Calculated properties

Within vdW-DF-cx, the SnPb₂Se₃(11-20) surface in P-3m1 (8.6 Å film) is found to have a conduction band minimum below the vacuum level of 3.71 eV.
Within PBEsol, the (0001) surface of α-quartz SiO2 in P3221 (7.3 Å film) is found to have a conduction band minimum below the vacuum level of 4.92 eV. In experiments on SiO2 (phase not stated), the electron affinity is 0.9 eV.
the AlGa₅P₆(010) surface in Cm (11.5 Å film) was studied in PBE, where its conduction band minimum below the vacuum level equals 4.32 eV.
the hexagonal Li₃P(11-20) surface in P6₃/mmc (4.2 Å film) was studied in PBE, where its conduction band minimum below the vacuum level equals 2.27 eV.
A two-dimensional structure of GaInS₂ in P3m1 (3 layers) was studied in PBE+D2 (remark: doubtful), where its conduction band minimum below the vacuum level equals 4.43 eV.
Within LDA, the zincblende AlP(110) surface (15.5 Å film) is found to have a conduction band minimum below the vacuum level of 4.76 eV.
A two-dimensional structure of Pt₃SSe₅ in P31m (2 layers) was studied in PBE (remark: doubtful), where its conduction band minimum below the vacuum level equals 4.74 eV.
Within HSE06@PBE, the CuPt-ordered GaInP₂(11-20) surface (4.0 Å film) is found to have a conduction band minimum below the vacuum level of 3.40 eV.
the Al₃PAs₂(010) surface in Cc (6.0 Å film) was studied in PBEsol, where its conduction band minimum below the vacuum level equals 5.19 eV.
Within LAK, the Hf₂MgO₅(010) surface in Cmcm (10.3 Å film) is found to have a conduction band minimum below the vacuum level of 3.69 eV.
the Bi₂Pt₂ScLu(11-20) surface in R3m (9.3 Å film) was studied in PBE (remark: doubtful: the k-points may have missed a band edge, or a crossing of bands), where its conduction band minimum below the vacuum level equals 3.73 eV.
A two-dimensional structure of Ge₄H (with Cl for the outermost H) was studied in MS2, where its conduction band minimum below the vacuum level equals 5.75 eV.
the AlLaH₆(11-20) surface in R-3m (12.9 Å film) was studied in PBEsol, where its conduction band minimum below the vacuum level equals 3.18 eV.
A neutral Te-site vacancy (next to 2 Bi and 1 Sb) in a sheet of BiSbSeTe₂ (20-atom cell) was studied in PBE (remark: doubtful), where its conduction band minimum below the vacuum level equals 4.31 eV.
Within BLYP, a sheet of InCl is found to have a conduction band minimum below the vacuum level of 2.27 eV.
Within LDA, the R8 Si(11-20) surface in R-3 (16.5 Å film, hydrogen-capped) is found to have a conduction band minimum below the vacuum level of 4.26 eV.